{"formula": "Ba1 F5 Pu1", "sg": "P4/mmm", "xc": "DFT-r2SCAN", "density of states effective mass for electrons [m_e]": 17, "electron effective density of states (Nc) at room temperature [per cm³]": 1.8e+21, "separation between the lowest conduction band and the next one of the same spin [eV]": 0.44, "hole density-of-states effective mass [m_e]": 48, "effective density of states in the valence band at room temperature [per cm³]": 8.2e+21, "energy separation to the next valence band of the same spin [eV]": 0.00}
{"formula": "BaPd4O8", "sg": "R-3m", "xc": "DFT-r2SCAN", "density of states effective mass for electrons [m_e]": 15, "electron effective density of states (Nc) at room temperature [per cm³]": 1.5e+21, "separation between the lowest conduction band and the next one of the same spin [eV]": 0.00, "hole mass [m_e]": 5.1, "hole density-of-states effective mass [m_e]": 6.6, "effective density of states in the valence band at room temperature [per cm³]": 4.2e+20}
{"formula": "KCaScBr6", "sg": "P-31c", "xc": "r2SCAN+rVV10", "density of states effective mass for electrons [m_e]": 27, "electron effective density of states (Nc) at room temperature [per cm³]": 3.5e+21, "energy separation between the two lowest conduction bands [eV]": 0.00, "hole mass [m_e]": 4.0, "hole density-of-states effective mass [m_e]": 10, "effective density of states in the valence band at room temperature [per cm³]": 8.3e+20}
{"formula": "As4 Ba8 F2 O1", "sg": "I4/mmm", "xc": "r2SCAN+rVV10", "density of states effective mass for electrons [m_e]": 0.94, "electron effective density of states (Nc) at room temperature [per cm³]": 2.3e+19, "energy separation between the two lowest conduction bands [eV]": 0.23, "hole mass [m_e]": 0.53, "hole density-of-states effective mass [m_e]": 1.1, "effective density of states in the valence band at room temperature [per cm³]": 2.8e+19}
{"formula": "strontium aluminate (SrAl₂O₄)", "sg": "P6₁22", "xc": "DFT-r2SCAN", "density of states effective mass for electrons [m_e]": 0.45, "electron effective density of states (Nc) at room temperature [per cm³]": 7.5e+18, "energy separation between the two lowest conduction bands [eV]": 0.09, "hole mass [m_e]": 3.7, "hole density-of-states effective mass [m_e]": 4.7, "effective density of states in the valence band at room temperature [per cm³]": 2.6e+20}
{"formula": "Cl2 Cs3 F5 Hg2", "sg": "I4/mmm", "xc": "r2SCAN+rVV10", "density of states effective mass for electrons [m_e]": 0.48, "electron effective density of states (Nc) at room temperature [per cm³]": 8.4e+18, "energy separation between the two lowest conduction bands [eV]": 1.42, "hole mass [m_e]": 2.7, "hole density-of-states effective mass [m_e]": 4.1, "effective density of states in the valence band at room temperature [per cm³]": 2.1e+20}
{"formula": "Cl6 Cu2 Tc1", "sg": "R3̄", "xc": "r2SCAN+rVV10", "density of states effective mass for electrons [m_e]": 4.1, "electron effective density of states (Nc) at room temperature [per cm³]": 2.1e+20, "separation between the lowest conduction band and the next one of the same spin [eV]": 0.04, "hole mass [m_e]": 9.3, "hole density-of-states effective mass [m_e]": 17, "effective density of states in the valence band at room temperature [per cm³]": 1.7e+21}
{"formula": "C₂H₈ONI", "sg": "P1̄", "xc": "r2SCAN+rVV10", "density of states effective mass for electrons [m_e]": 0.68, "electron effective density of states (Nc) at room temperature [per cm³]": 1.4e+19, "energy separation between the two lowest conduction bands [eV]": 0.99, "hole mass [m_e]": 2.0, "hole density-of-states effective mass [m_e]": 6.5, "effective density of states in the valence band at room temperature [per cm³]": 4.1e+20}
{"formula": "Cu2 Hf1 Rb2 Te4", "sg": "C222", "xc": "r2SCAN+rVV10", "density of states effective mass for electrons [m_e]": 0.58, "electron effective density of states (Nc) at room temperature [per cm³]": 1.1e+19, "energy separation between the two lowest conduction bands [eV]": 0.41, "hole mass [m_e]": 0.84, "hole density-of-states effective mass [m_e]": 0.89, "effective density of states in the valence band at room temperature [per cm³]": 2.1e+19}
{"formula": "Ba2 Ga1 Se5 Ti1", "sg": "Cmc2₁", "xc": "r2SCAN+rVV10", "density of states effective mass for electrons [m_e]": 0.39, "electron effective density of states (Nc) at room temperature [per cm³]": 6.1e+18, "separation between the lowest conduction band and the next one of the same spin [eV]": 0.35, "hole mass [m_e]": 5.4, "hole density-of-states effective mass [m_e]": 11, "effective density of states in the valence band at room temperature [per cm³]": 8.6e+20}
{"formula": "Hf3N4", "sg": "C2/m", "xc": "DFT-r2SCAN", "density of states effective mass for electrons [m_e]": 1.1, "electron effective density of states (Nc) at room temperature [per cm³]": 3.1e+19, "energy separation between the two lowest conduction bands [eV]": 1.76, "hole mass [m_e]": 0.78, "hole density-of-states effective mass [m_e]": 1.7, "effective density of states in the valence band at room temperature [per cm³]": 5.6e+19}
{"formula": "Br3 Cd1 Na1", "sg": "R3̄", "xc": "r2SCAN+rVV10", "density of states effective mass for electrons [m_e]": 0.33, "electron effective density of states (Nc) at room temperature [per cm³]": 4.8e+18, "energy separation between the two lowest conduction bands [eV]": 1.21, "hole mass [m_e]": 2.4, "hole density-of-states effective mass [m_e]": 9.6, "effective density of states in the valence band at room temperature [per cm³]": 7.4e+20}